Simulation summary

Formula; Space group; Theory; Bulk modulus [GPa]
Ta3Co4Ge4; Immm; SevenNet-l3i5 (machine-learned potential); 206
Sr₂BaS₃; #12; MACE-MPA-0 (machine-learned potential); 45